Task: estimate the LAK on r²SCAN geometries result for a Zn atom (bonded to 4 O; to 5 O without the defect; 2.67 Å from the defect) at an O vacancy (charge 0; the missing O was bonded to 2 Ga and 1 Zn; nearest metals Ga at 2.3 Å, Zn at 2.7 Å, Ga at 3.1 Å, Ga at 3.2 Å and Zn at 3.5 Å) in InGaZnO4 in the amorphous state (remark: such values missed their lab check; a learned potential made the glass; includes a lasting rearrangement of the glass).
Answer: quadrupole coupling C_Q of ⁶⁷Zn -26.6 MHz